Q: What does DFT-PBEsol give for Y4AlS3 (I4/mmm)?
A: The volume is 21.8 Å³ per atom.